Within spline MEAM (force field), titanium in P6/mmm (+2.4% axial strain along [1$\bar{1}$00] at fixed cross-section) is found to have an energy relative to the unstrained cell of 5.040 meV/atom and a uniaxial stress, positive in tension of 3.745 GPa.
Within PET-OMat-S (machine-learned potential), MgHg2Sn2Se5 in R3m (remark: without LO-TO splitting) is found to have a top optical phonon of 211 cm⁻¹.